Calculated properties

We ran r2SCAN+rVV10 on rescaled r2SCAN geometries on the S–vacancy complex in tantalum (Im-3m) (vacancies in thermal equilibrium, H$_{2}$S and H$_{2}$ partial pressures of 1 bar each, neglecting compound formation) (remark: not checked against measurements; beyond the dilute limit, so only a formal value) and found that its common logarithm of the equilibrium S-to-host atom ratio in solid solution at 800 °C is -1.6. When the S$_{\mathrm{i}}$ defect in molybdenum mononitride (Pnma) (S on the N site with the host atom pushed off it, p(S$_{2}$) = 1 bar, assuming no compound formation) is calculated with RPBE on rescaled r2SCAN geometries (remark: not checked against measurements; the defect's cell may have distorted, which slightly raises its energy; the small cell strains the interstitial, raising its energy), the common logarithm of the equilibrium S-to-host atom ratio in solid solution at 100 °C is -53.8, the common logarithm of the equilibrium S-to-host atom ratio in solid solution at 400 °C is -32.2 and the common logarithm of the equilibrium S-to-host atom ratio in solid solution at 800 °C is -22.1. When the S$_{\mathrm{i}}$ defect in nickel (Fm-3m) (ferromagnetic phase, S$_{2}$ pressure of 1 bar, in the absence of compound formation) is calculated with PBEsol on rescaled RPBE geometries (remark: not checked against measurements), the common logarithm of the equilibrium S-to-host atom ratio in solid solution at 100 °C is -19.0, the common logarithm of the equilibrium S-to-host atom ratio in solid solution at 400 °C is -12.9 and the common logarithm of the equilibrium S-to-host atom ratio in solid solution at 800 °C is -10.0.